Relaxed structures from a DFT study of WOF adsorbed on Si-terminated tetragonal WSi2(112) precovered with 9.6 O per nm²

They can include metastable forms and reference structures, such as a clean host or a free molecule. Learned potentials proposed many of the starting structures, and made any amorphous part.

A slab (FO13Si60W25), relaxed in rev-vdW-DF2 with the first 48 atoms held:
99
Lattice="12.8777 0 0 -3.2607 9.6582 0 0 0 25" pbc="T T F"
Si 3.079 3.092 6
Si 9.518 3.092 6
Si -0.154 6.311 6
Si 6.285 6.311 6
Si 3.051 9.531 6
Si 9.49 9.531 6
Si 5.51 2.3 6.67
Si 11.949 2.3 6.67
Si 2.276 5.519 6.67
Si 8.715 5.519 6.67
Si -0.957 8.739 6.67
Si 5.482 8.739 6.67
W 1.479 1.485 7.322
W 7.918 1.485 7.322
W 4.685 4.705 7.322
W 11.124 4.705 7.322
W 1.451 7.924 7.322
W 7.89 7.924 7.322
Si 3.887 0.671 7.973
Si 10.326 0.671 7.973
Si 0.654 3.89 7.973
Si 7.093 3.89 7.973
Si 3.86 7.109 7.973
Si 10.299 7.109 7.973
Si 3.085 3.098 8.643
Si 9.524 3.098 8.643
Si -0.148 6.317 8.643
Si 6.29 6.317 8.643
Si 3.057 9.537 8.643
Si 9.496 9.537 8.643
W 5.493 2.283 9.294
W 11.932 2.283 9.294
W 2.26 5.503 9.294
W 8.699 5.503 9.294
W -0.973 8.722 9.294
W 5.465 8.722 9.294
Si 1.462 1.468 9.946
Si 7.901 1.468 9.946
Si 4.668 4.688 9.946
Si 11.107 4.688 9.946
Si 1.435 7.907 9.946
Si 7.874 7.907 9.946
Si 3.893 0.676 10.616
Si 10.332 0.676 10.616
Si 0.66 3.896 10.616
Si 7.099 3.896 10.616
Si 3.866 7.115 10.616
Si 10.304 7.115 10.616
W 3.079 3.073 11.233
W 9.501 3.086 11.191
W -0.141 6.289 11.227
W 6.277 6.328 11.214
W 3.077 9.525 11.313
W 9.501 9.571 11.307
Si -0.943 8.76 11.945
Si 11.856 2.295 11.985
Si 2.287 5.393 12.014
Si 8.664 5.572 11.978
Si 5.462 8.648 11.972
Si 5.456 2.41 12.077
Si 11.078 4.746 12.536
Si 8.008 1.545 12.642
Si 4.786 4.758 12.569
Si 7.96 7.962 12.599
Si 1.527 7.874 12.666
Si 1.6 1.617 12.841
W 10.355 7.136 13.104
W 4 0.621 13.155
W 10.305 0.652 13.222
W 7.202 3.981 13.193
W 0.473 3.971 13.285
W 3.832 7.002 13.27
Si -0.192 6.56 13.697
Si 6.36 0.228 13.905
Si -2.904 9.395 13.908
O 9.185 3.977 14.506
Si 5.699 8.641 14.472
Si 11.965 2.301 14.57
O 12.026 0.592 14.742
Si 7.042 5.824 14.844
O 3.095 6.084 14.846
O 4.004 8.686 14.797
Si 9.476 2.361 15.029
Si 9.778 5.568 15.009
W -0.617 9.331 14.985
Si 6.701 2.339 15.074
Si 2.196 4.698 15.078
O 6.031 7.115 15.098
Si 3.88 2.055 15.327
O 3.269 3.558 15.543
Si -0.301 4.849 15.484
O 8.364 6.026 15.822
O 10.917 2.578 15.867
O 8.117 2.095 15.956
O 5.375 2.193 16.07
O 11.091 5.265 16.056
F 0.11 7.986 16.114
O 2.796 1.05 16.231
O 1.065 5.011 16.371

A slab (FO13Si60W25), relaxed in rev-vdW-DF2 with the first 48 atoms held:
99
Lattice="12.8777 0 0 -3.2607 9.6582 0 0 0 25" pbc="T T F"
Si 3.079 3.092 6
Si 9.518 3.092 6
Si -0.154 6.311 6
Si 6.285 6.311 6
Si 3.051 9.531 6
Si 9.49 9.531 6
Si 5.51 2.3 6.67
Si 11.949 2.3 6.67
Si 2.276 5.519 6.67
Si 8.715 5.519 6.67
Si -0.957 8.739 6.67
Si 5.482 8.739 6.67
W 1.479 1.485 7.322
W 7.918 1.485 7.322
W 4.685 4.705 7.322
W 11.124 4.705 7.322
W 1.451 7.924 7.322
W 7.89 7.924 7.322
Si 3.887 0.671 7.973
Si 10.326 0.671 7.973
Si 0.654 3.89 7.973
Si 7.093 3.89 7.973
Si 3.86 7.109 7.973
Si 10.299 7.109 7.973
Si 3.085 3.098 8.643
Si 9.524 3.098 8.643
Si -0.148 6.317 8.643
Si 6.29 6.317 8.643
Si 3.057 9.537 8.643
Si 9.496 9.537 8.643
W 5.493 2.283 9.294
W 11.932 2.283 9.294
W 2.26 5.503 9.294
W 8.699 5.503 9.294
W -0.973 8.722 9.294
W 5.465 8.722 9.294
Si 1.462 1.468 9.946
Si 7.901 1.468 9.946
Si 4.668 4.688 9.946
Si 11.107 4.688 9.946
Si 1.435 7.907 9.946
Si 7.874 7.907 9.946
Si 3.893 0.676 10.616
Si 10.332 0.676 10.616
Si 0.66 3.896 10.616
Si 7.099 3.896 10.616
Si 3.866 7.115 10.616
Si 10.304 7.115 10.616
W 3.094 3.065 11.21
W 9.506 3.088 11.202
W 6.282 6.31 11.208
W -0.125 6.307 11.266
W 3.053 9.542 11.305
W 9.473 9.565 11.276
Si -1.02 8.789 11.882
Si 11.847 2.317 12.02
Si 8.749 5.509 11.985
Si 5.444 8.642 11.979
Si 2.282 5.381 12.094
Si 5.421 2.356 12.154
Si 1.577 7.872 12.543
Si 7.914 7.889 12.462
Si 7.971 1.539 12.639
Si 1.544 1.575 12.573
Si 4.803 4.754 12.579
Si 11.227 4.785 12.62
W 10.327 7.198 13.111
W 3.909 0.551 13.233
W 10.297 0.632 13.151
W 0.614 3.843 13.228
W 7.235 3.975 13.195
W 3.847 7.035 13.247
Si 6.324 0.181 13.935
Si 9.105 9.235 13.985
Si -0.353 7.827 14.141
O 9.337 3.912 14.505
Si 5.77 8.678 14.498
Si -0.665 2.04 14.572
O 4.081 8.693 14.8
Si 7.177 5.837 14.855
O 3.186 6.205 14.874
W 1.617 0.144 15.013
Si 9.65 2.283 15.003
Si 2.357 4.771 14.999
Si 9.938 5.49 15.016
Si 6.852 2.361 15.094
O 3.569 3.683 15.127
O 6.226 7.178 15.096
Si 4.022 2.104 15.278
O 0.288 6.821 15.252
Si -0.077 5.179 15.358
O 11.111 2.348 15.828
O 8.517 5.982 15.812
O 8.269 2.044 15.929
O 5.509 2.237 16.047
O -1.63 5.167 15.992
O 1.265 4.722 16.279
F 2.976 1.609 16.46
O -1.82 9.213 16.604

A slab (FO13Si60W25), relaxed in rev-vdW-DF2 with the first 48 atoms held:
99
Lattice="12.8777 0 0 -3.2607 9.6582 0 0 0 25" pbc="T T F"
Si 3.079 3.092 6
Si 9.518 3.092 6
Si -0.154 6.311 6
Si 6.285 6.311 6
Si 3.051 9.531 6
Si 9.49 9.531 6
Si 5.51 2.3 6.67
Si 11.949 2.3 6.67
Si 2.276 5.519 6.67
Si 8.715 5.519 6.67
Si -0.957 8.739 6.67
Si 5.482 8.739 6.67
W 1.479 1.485 7.322
W 7.918 1.485 7.322
W 4.685 4.705 7.322
W 11.124 4.705 7.322
W 1.451 7.924 7.322
W 7.89 7.924 7.322
Si 3.887 0.671 7.973
Si 10.326 0.671 7.973
Si 0.654 3.89 7.973
Si 7.093 3.89 7.973
Si 3.86 7.109 7.973
Si 10.299 7.109 7.973
Si 3.085 3.098 8.643
Si 9.524 3.098 8.643
Si -0.148 6.317 8.643
Si 6.29 6.317 8.643
Si 3.057 9.537 8.643
Si 9.496 9.537 8.643
W 5.493 2.283 9.294
W 11.932 2.283 9.294
W 2.26 5.503 9.294
W 8.699 5.503 9.294
W -0.973 8.722 9.294
W 5.465 8.722 9.294
Si 1.462 1.468 9.946
Si 7.901 1.468 9.946
Si 4.668 4.688 9.946
Si 11.107 4.688 9.946
Si 1.435 7.907 9.946
Si 7.874 7.907 9.946
Si 3.893 0.676 10.616
Si 10.332 0.676 10.616
Si 0.66 3.896 10.616
Si 7.099 3.896 10.616
Si 3.866 7.115 10.616
Si 10.304 7.115 10.616
W 3.076 3.071 11.235
W 9.5 3.092 11.191
W -0.14 6.303 11.197
W 6.282 6.326 11.216
W 3.051 9.529 11.338
W 9.508 9.552 11.298
Si -0.935 8.73 11.865
Si 11.858 2.307 12.02
Si 8.703 5.553 11.952
Si 5.471 8.662 11.977
Si 5.421 2.399 12.114
Si 2.229 5.402 12.076
Si 11.168 4.766 12.539
Si 8.008 1.542 12.62
Si 4.769 4.782 12.565
Si 1.522 7.843 12.599
Si 7.982 7.941 12.604
Si 1.533 1.622 12.791
W 10.378 7.125 13.097
W 3.9 0.622 13.204
W 10.287 0.641 13.192
W 7.2 3.985 13.166
W 3.84 7.056 13.239
W 0.517 3.905 13.264
Si 6.29 0.282 13.933
Si -2.972 9.405 13.901
Si -0.307 7.922 14.242
O 9.158 3.987 14.474
Si 5.675 8.686 14.484
O 11.944 0.677 14.644
Si 6.93 5.818 14.785
O 3.047 6.262 14.818
O 3.977 8.746 14.771
Si 9.658 5.589 14.949
Si -0.514 2.326 15.041
Si 9.545 2.379 14.99
O 5.893 7.091 15.023
Si 6.743 2.379 15.05
Si 2.088 4.933 15.08
Si -0.433 5.299 15.112
W 2.4 0.583 15.214
Si 3.855 2.499 15.654
O 8.246 6.053 15.759
O 8.16 2.117 15.917
O 10.944 2.612 15.877
O 3.215 3.972 15.874
O 11.002 5.396 15.936
O -0.425 8.582 15.885
O 5.433 2.536 16.097
O 0.861 5.499 16.139
F 0.638 1.887 16.218

A slab (FO13Si60W25), relaxed in rev-vdW-DF2 with the first 48 atoms held:
99
Lattice="12.8777 0 0 -3.2607 9.6582 0 0 0 25" pbc="T T F"
Si 3.079 3.092 6
Si 9.518 3.092 6
Si -0.154 6.311 6
Si 6.285 6.311 6
Si 3.051 9.531 6
Si 9.49 9.531 6
Si 5.51 2.3 6.67
Si 11.949 2.3 6.67
Si 2.276 5.519 6.67
Si 8.715 5.519 6.67
Si -0.957 8.739 6.67
Si 5.482 8.739 6.67
W 1.479 1.485 7.322
W 7.918 1.485 7.322
W 4.685 4.705 7.322
W 11.124 4.705 7.322
W 1.451 7.924 7.322
W 7.89 7.924 7.322
Si 3.887 0.671 7.973
Si 10.326 0.671 7.973
Si 0.654 3.89 7.973
Si 7.093 3.89 7.973
Si 3.86 7.109 7.973
Si 10.299 7.109 7.973
Si 3.085 3.098 8.643
Si 9.524 3.098 8.643
Si -0.148 6.317 8.643
Si 6.29 6.317 8.643
Si 3.057 9.537 8.643
Si 9.496 9.537 8.643
W 5.493 2.283 9.294
W 11.932 2.283 9.294
W 2.26 5.503 9.294
W 8.699 5.503 9.294
W -0.973 8.722 9.294
W 5.465 8.722 9.294
Si 1.462 1.468 9.946
Si 7.901 1.468 9.946
Si 4.668 4.688 9.946
Si 11.107 4.688 9.946
Si 1.435 7.907 9.946
Si 7.874 7.907 9.946
Si 3.893 0.676 10.616
Si 10.332 0.676 10.616
Si 0.66 3.896 10.616
Si 7.099 3.896 10.616
Si 3.866 7.115 10.616
Si 10.304 7.115 10.616
W 3.085 3.067 11.236
W 9.5 3.089 11.187
W -0.14 6.302 11.242
W 6.283 6.323 11.214
W 9.486 9.547 11.229
W 3.063 9.541 11.334
Si 11.85 2.316 12.016
Si 2.277 5.399 12.028
Si 8.695 5.55 11.972
Si 5.448 8.65 11.977
Si -0.937 8.762 11.955
Si 5.464 2.385 12.08
Si 11.109 4.736 12.568
Si 4.802 4.753 12.561
Si 7.938 7.914 12.565
Si 8.001 1.539 12.655
Si 1.54 1.597 12.728
Si 1.523 7.941 12.72
W 10.382 7.131 13.106
W 10.292 0.633 13.177
W 7.241 3.973 13.188
W 3.934 0.68 13.255
W 0.521 3.949 13.271
W 3.835 7 13.267
Si -0.147 6.577 13.738
Si 9.715 9.348 13.681
Si 6.342 0.212 13.97
O 9.411 3.978 14.513
Si 5.725 8.623 14.48
O 11.914 0.593 14.606
O 4.024 8.645 14.806
Si 7.107 5.809 14.854
O 3.134 6.056 14.85
W -1.109 9.567 14.934
Si -0.202 2.109 15.018
Si 9.796 2.374 15.026
Si 9.867 5.581 15.036
Si 4.253 2.312 15.079
Si 7.004 2.329 15.087
Si 2.241 4.668 15.084
O 6.101 7.104 15.111
Si -0.267 4.835 15.476
O 3.361 3.558 15.619
O 1.174 1.347 15.764
O 8.432 6 15.828
O 11.273 2.555 15.883
O 8.411 2.114 15.967
O 5.614 2.376 16.032
O -1.719 5.292 16.097
F -0.616 8.417 16.344
O 1.11 4.965 16.372

A slab (O12Si60W24), relaxed in rev-vdW-DF2 with the first 48 atoms held:
96
Lattice="12.8777 0 0 -3.2607 9.6582 0 0 0 25" pbc="T T F"
Si 3.079 3.092 6
Si 9.518 3.092 6
Si -0.154 6.311 6
Si 6.285 6.311 6
Si 3.051 9.531 6
Si 9.49 9.531 6
Si 5.51 2.3 6.67
Si 11.949 2.3 6.67
Si 2.276 5.519 6.67
Si 8.715 5.519 6.67
Si -0.957 8.739 6.67
Si 5.482 8.739 6.67
W 1.479 1.485 7.322
W 7.918 1.485 7.322
W 4.685 4.705 7.322
W 11.124 4.705 7.322
W 1.451 7.924 7.322
W 7.89 7.924 7.322
Si 3.887 0.671 7.973
Si 10.326 0.671 7.973
Si 0.654 3.89 7.973
Si 7.093 3.89 7.973
Si 3.86 7.109 7.973
Si 10.299 7.109 7.973
Si 3.085 3.098 8.643
Si 9.524 3.098 8.643
Si -0.148 6.317 8.643
Si 6.29 6.317 8.643
Si 3.057 9.537 8.643
Si 9.496 9.537 8.643
W 5.493 2.283 9.294
W 11.932 2.283 9.294
W 2.26 5.503 9.294
W 8.699 5.503 9.294
W -0.973 8.722 9.294
W 5.465 8.722 9.294
Si 1.462 1.468 9.946
Si 7.901 1.468 9.946
Si 4.668 4.688 9.946
Si 11.107 4.688 9.946
Si 1.435 7.907 9.946
Si 7.874 7.907 9.946
Si 3.893 0.676 10.616
Si 10.332 0.676 10.616
Si 0.66 3.896 10.616
Si 7.099 3.896 10.616
Si 3.866 7.115 10.616
Si 10.304 7.115 10.616
W 3.08 3.076 11.227
W 9.504 3.082 11.189
W -0.139 6.279 11.239
W 6.279 6.321 11.211
W 3.08 9.529 11.323
W 9.484 9.569 11.26
Si -0.933 8.744 11.917
Si 11.858 2.305 11.985
Si 2.282 5.423 12.008
Si 8.67 5.569 11.963
Si 5.471 8.646 11.975
Si 5.439 2.347 12.105
Si 11.08 4.754 12.542
Si 8.014 1.522 12.643
Si 4.795 4.737 12.552
Si 7.967 7.963 12.596
Si 1.548 7.915 12.699
Si 1.573 1.665 12.768
W 10.338 7.144 13.072
W 3.925 0.641 13.186
W 10.343 0.646 13.221
W 7.224 3.958 13.172
W 0.485 3.993 13.255
W 3.867 6.99 13.267
Si -0.186 6.711 13.746
Si -2.695 9.428 13.865
Si 6.29 0.193 13.953
O 9.228 3.974 14.491
Si 5.706 8.648 14.468
Si 12.06 2.308 14.57
O 12.187 0.607 14.702
Si 7.04 5.805 14.805
O 3.137 6.014 14.842
O 4.009 8.666 14.803
Si 6.833 2.318 15.038
Si 9.568 2.365 15.018
Si 9.776 5.583 14.991
O 6.002 7.082 15.038
Si 4.087 2.256 15.102
Si 2.173 4.683 15.09
Si -0.314 4.955 15.418
O 3.167 3.476 15.666
O 8.349 6.022 15.795
O 11.002 2.58 15.86
O 8.216 2.078 15.955
O 5.47 2.406 16.006
O 11.075 5.288 16.046
O 1.038 5.048 16.354
